Simulation summary

crystal  space group  system  method  largest local spin magnetic moment μ$_{spin}$ [Bohr magnetons]
Cd$_3$Hg$_3$SSe$_2$Te$_3$  Cm  neutral antisite Te on the Hg sublattice (Te$_{\mathrm{Hg}}$) (site 2 of 2), 36-atom cell  PBE+D4  0.000
Ti2TaRuO8  Immm  -  DFT (PBEsol)  0.580